Simulation summary

We ran r2SCAN+rVV10 on SeOF2 in Pca21 and found that its hole mass (along a) is 1.3 m_e, its hole mass (along c) is 1.5 m_e and its hole mass (along b) is 12 m_e. When PuK$_2$O$_3$ in C2/m is calculated with r2SCAN+U, the sizes of spin moments (with spin-orbit coupling, Pu) is 3.45 μB and the net spin moment (with spin-orbit coupling) is 3.86 μB per formula unit. We ran r2SCAN+SOC on AlCa$_{11}$P$_9$ in Iba2 and found that its valence spin splitting is 0.00 meV and its conduction spin splitting is 1 meV. When LiTi3S6 in P-3m1 is calculated with r2SCAN+rVV10, the reflectance (450 nm) is 28 %, the reflectance (550 nm) is 38 %, the reflectance (633 nm) is 42 % and the reflectance (650 nm) is 40 %. We ran r2SCAN meta-GGA on Ti2VC2 in Cmcm and found that its resistivity times mean free path along worst axis is 21.3 ×10⁻¹⁶ Ω m². When BaPdCuAl5 in Imm2 is calculated with r2SCAN meta-GGA, the wavelength (dip in reflectance) is 720 nm and the reflectance (dip in reflectance) is 53 %. When Zr$_5$Si$_3$N in P6$_3$/mcm is calculated with r2SCAN meta-GGA, the electrons per atom (filled shells, Zr 4d) is 3.0, the band centre from the Fermi level (filled shells, Zr 4d) is -2.31 eV, the electrons per atom (filled shells, Si 3p) is 3.0, the band centre from the Fermi level (filled shells, Si 3p) is -2.70 eV, the electrons per atom (filled shells, N 2p) is 4.1 and the band centre from the Fermi level (filled shells, N 2p) is -4.41 eV. We ran HSE06 hybrid DFT on SnN$_2$Te$_2$ in C2/m and found that its calculated band gap is 0.14 eV. We ran r2SCAN meta-GGA on Ni8RuS8 in Fm-3m and found that its absorption of a small sphere in water (400 to 700 nm) is 19 μm²/μm³ and its absorption of a small sphere in water (700 to 1350 nm) is 6.5 μm²/μm³. We ran r2SCAN meta-GGA on Cr2Rh5Ge in Pbam and found that its mean Bader charge (Cr) is 1.01 e, its mean Bader charge (Rh) is -0.47 e and its mean Bader charge (Ge) is 0.32 e. We ran r2SCAN+rVV10 on C16H18CuN4O12 in P-1 and found that its gap slope with pressure is -64.3 meV/GPa, its calculated gap slope with log volume is 1.28 eV, its calculated least direct gap slope with log volume is 1.37 eV and its hydrostatic bulk modulus is 19.9 GPa. When Ga$_2$SrBa in P4/mmm is calculated with r2SCAN meta-GGA, the colour CIELAB (L*) is 82, the colour CIELAB (a*) is -2, the colour CIELAB (b*) is -1 and the colour CIELAB (C*) is 2.